Simulation summary

[MS-PBEl] Mn3Si in Pm-3m: E_f = -0.2 eV atom⁻¹; vs measured: Mn3Si (Fm-3m): formation enthalpy = -137 kJ/mol (298 K)